Computed values

La₂PdSiO₆ in No. 107
functional: r2SCAN meta-GGA
mean atomic volume: 12.2 A^3/atom

AgMg₂NiFe₂O₄(BO₃)₂ in No. 55
functional: r2SCAN+U
mean atomic volume: 9.9 A^3/atom

CuIn₂Si₂N₅ in No. 166
functional: r2SCAN meta-GGA
crystallographic density Dx: 6.04 g/cm3
decomposition energy (negative if stable): 341 meV/atom
cohesive energy: 4.50 eV per atom

B₅C₂ in No. 9
functional: r2SCAN meta-GGA
incompressibility: 257 GPa

CaCu₃GeTc₃O₁₂ in No. 148
functional: r2SCAN+U
maximum atomic magnetic moment μ_max: 1.50 μ_B
spontaneous magnetization: 0.00 T
ferromagnetic stabilization energy relative to the lowest competing magnetic order: -158 meV per magnetic atom

NiTh₄N₄ in No. 139, compare: mixture
functional: DFT (PBEsol)
V0 (PBEsol): 16.21 A^3/atom
E_form at the PBEsol level: -1.496 eV per atom

indium oxyfluoride in No. 70
functional: HSE06 hybrid DFT
theoretical smallest direct gap: 3.11 eV

ordered LuFe₂Ge₀.₅Si₀.₅C in No. 8
functional: PBEsol+DMFT at 600 K with a fixed double counting
proportion of states on the magnetic ions at the poorer edge of the DMFT band gap, defined as 0 if the gap is absent or set by a broad band: 0.00 %

Tl₂Cu₂SiTe₄ in No. 72
functional: r2SCAN+rVV10
formation energy: -0.17 eV per atom

Mn3CoRu4 in P-3m1
functional: r2SCAN meta-GGA
G: 95 GPa
Young's modulus (Y): 246 GPa

MnVSe₃F in No. 12
functional: r2SCAN+rVV10
maximum atomic magnetic moment μ_max: 3.48 μ_B
spontaneous magnetization: 0.51 T
Fermi-level spin polarization magnitude: 100 %
ferromagnetic stabilization energy relative to the lowest competing magnetic order: 10 meV per magnetic atom

SrLa2MnO6 in Pnma
functional: r2SCAN+U
remark: the magnetic order is undecided
maximum atomic magnetic moment μ_max: 2.54 μ_B
spontaneous magnetization: 0.00 T
ferromagnetic stabilization energy relative to the lowest competing magnetic order: 0.0 meV per magnetic atom

Fe2Ga2Te5 in P4
functional: r2SCAN+rVV10
net magnetization: 0.00 μB per atom

Cu₃Zn₂O₅ in No. 16
functional: r2SCAN meta-GGA
mean atomic volume: 11.2 A^3/atom

In₂GeTe₄ in No. 1
functional: r2SCAN+rVV10
mean atomic volume: 33.3 A^3/atom

Ba₄CoS₅ in No. 29
functional: r2SCAN meta-GGA
formation energy: -2.02 eV per atom

epsilon carbide (Fe₃C)
functional: r2SCAN meta-GGA
theoretical energy gap: 0.00 eV
measured: Fe3C (Pnma): band gap = 0 eV (a metal, no gap)

germanium dioxide in No. 62, (012) slab
functional: r2SCAN meta-GGA
surface energy per unit area: 0.57 J/m²

BiNbO3(O2) in P21/m
functional: r2SCAN+rVV10
formation energy: -1.98 eV per atom

LiPb3MnTa4S9 in R3m
functional: r2SCAN+rVV10
net magnetization: 0.00 μB per atom

lithium hexafluorostannate in No. 136
functional: r2SCAN+U+rVV10
G: 31 GPa
Young's modulus (Y): 79 GPa

TiMn₃C in No. 129
functional: r2SCAN meta-GGA
net magnetization: 0.00 μB per atom

TcFe₂Co in No. 63
functional: DFT (PBEsol)
formation energy: -0.05 eV per atom

LaSc₃O₆ in No. 206
functional: r2SCAN meta-GGA
mean atomic volume: 13.4 A^3/atom

Mn₇C₃ in No. 186
functional: r2SCAN meta-GGA
formation energy: 0.03 eV per atom
measured: Mn7C3 (Pnma): formation enthalpy = -110.88 kJ/mol (298 K)

Nb8Mn12Be3Al in P2/m, double counting: fixed, bands: pbesol, kelvin: 600
functional: PBEsol+DMFT at 600 K with a fixed double counting
proportion of states on the magnetic ions at the poorer edge of the DMFT band gap, defined as 0 if the gap is absent or set by a broad band: 0.00 %

NiSc₂F₁₀ in No. 12
functional: the RPA on formation and cohesion (on r2SCAN's orbitals)
random-phase-approximation (RPA) formation energy: -3.04 eV per atom
cohesive energy E_coh from ACFDT-RPA: 4.53 eV per atom

CdZnSnBiSbTe in No. 156
functional: r2SCAN+rVV10
crystallographic density Dx: 6.29 g/cm3
decomposition energy (negative if stable): 59 meV/atom
cohesive energy: 2.53 eV per atom
Fermi-level density of states: 0.06 per eV per atom

CsTaS₃ in No. 36
functional: r2SCAN+rVV10
mean atomic volume: 27.9 A^3/atom

NbFeB₂ in No. 62
functional: DFT (PBEsol)
crystallographic density Dx: 7.46 g/cm3
decomposition energy (negative if stable): 11 meV/atom
Fermi-level density of states: 0.41 per eV per atom

Zn₂GeN₂ in No. 8
functional: r2SCAN meta-GGA
mean atomic volume: 12.1 A^3/atom

Co₃NiPt₄ in No. 123
functional: r2SCAN meta-GGA
theoretical energy gap: 0.00 eV